First-principles data

HSE predicts that ordered BaBr1.5Cl0.5 (Pn-3m, no. 224) has a theoretical smallest valence-to-conduction band separation at the same k-point of 5.97 eV and a theoretical band gap including spin-orbit coupling of 5.91 eV. HSE gives Au1 O2 Rb5 Se1 (P4/mmm, no. 123) a theoretical smallest valence-to-conduction band separation at the same k-point of 2.51 eV, a theoretical band gap including spin-orbit coupling of 2.30 eV and a theoretical minimum direct band gap with spin-orbit coupling of 2.46 eV.